Simulation summary

According to GGA-PBEsol, Sr2Bi2O2S3 [C2/m, no. 12] has a harmonic mean of the directional hole effective masses of 0.514 m_e, a Hill-averaged shear modulus GH of 25.17 GPa, a VRH-averaged elastic modulus E of 64.66 GPa, a ν_VRH of 0.285 and an aggregate compressional wave velocity VP of 3.730 km/s.

According to mBJ, Na2SiGeH6 [Pm, no. 6] has a harmonic mean of the directional hole effective masses of 0.853 m_e.

At the GGA-PBEsol level, Na3PSe3S [R3m, no. 160] shows a harmonic mean of the directional hole effective masses of 0.707 m_e, a Hill-averaged shear modulus GH of 8.92 GPa, a VRH-averaged elastic modulus E of 23.71 GPa and an aggregate compressional wave velocity VP of 3.248 km/s.

At the AM05 level, LaY3O8 [Cm, no. 8] shows a harmonic mean of the directional hole effective masses of 1.424 m_e and an energy relative to the composition-weighted average of LaO2 and YO2 in their Amm2 forms of 6.028 meV atom⁻¹.

According to rSCAN, Al3PAs2 [Imm2, no. 44] has a harmonic mean of the directional hole effective masses of 0.296 m_e.

According to r²SCAN, Pb2AlTaO6 [P4/mmm, no. 123] has a harmonic mean of the directional hole effective masses of 0.507 m_e.

At the v2-sregTM level, Au2Cu2TiS4 [I-42m, no. 121] shows a harmonic mean of the directional hole effective masses of 1.013 m_e.

At the r²SCAN level, Li2SnGeSe2S2 [Cm, no. 8] shows a harmonic mean of the directional hole effective masses of 0.512 m_e and a maximum zone-centre vibrational frequency of the computational cell of 367.0 cm⁻¹.

At the GGA-PBEsol level, Na2LiAu3C6 [R32, no. 155] shows a harmonic mean of the directional hole effective masses of 0.862 m_e, a Hill-averaged shear modulus GH of 19.19 GPa, a VRH-averaged elastic modulus E of 49.48 GPa, a c11 of 20.77 GPa, a c12 of 15.69 GPa and a c13 of -1.80 GPa.

According to GGA-PBEsol, SrAg2SiS3Se [P1, no. 1] has a harmonic mean of the directional hole effective masses of 0.354 m_e, a Hill-averaged shear modulus GH of 17.74 GPa, a VRH-averaged elastic modulus E of 47.66 GPa, a ν_VRH of 0.343 and an aggregate compressional wave velocity VP of 3.931 km/s.

At the rVV10 level, Pb2TeBr2 [R-3m] shows a harmonic mean of the directional hole effective masses of 0.640 m_e, a Hill-averaged shear modulus GH of 11.52 GPa, a VRH-averaged elastic modulus E of 29.82 GPa, a c11 of 46.58 GPa and a c12 of 15.33 GPa.

According to GGA-PBEsol, LiRhS2 [P-3m1] has a harmonic mean of the directional hole effective masses of 1.146 m_e, a Hill-averaged shear modulus GH of 41.07 GPa, a VRH-averaged elastic modulus E of 104.3 GPa, a c11 of 176.4 GPa and a c12 of 62.66 GPa.

At the r2SCAN+rVV10 level, Bi2GeSb2Te7 [P-3m1, no. 164] shows a harmonic mean of the directional hole effective masses of 0.122 m_e.

At the r²SCAN level, Sn3Pb5O12 [P1, no. 1] (remark: doubtful) shows a harmonic mean of the directional hole effective masses of 3.088 m_e.

At the r2SCAN+rVV10 level, ordered Al0.5In0.5Se2 [C2/m, no. 12] shows a harmonic mean of the directional hole effective masses of 0.595 m_e.

At the GGA-PBEsol level, Cu2YGaSe4 [I-42m] shows a harmonic mean of the directional hole effective masses of 0.615 m_e, a c11 of 76.81 GPa, a c12 of 76.71 GPa, a c13 of 56.71 GPa and a c33 of 64.37 GPa.